{"compound": "hexagonal titanium niobium gallium carbide (TiNbGaC)", "space_group": "P-6m2", "method": "r2SCAN meta-GGA", "DOS near EF (about ±0.4 eV) [states/eV per atom]": 0.312}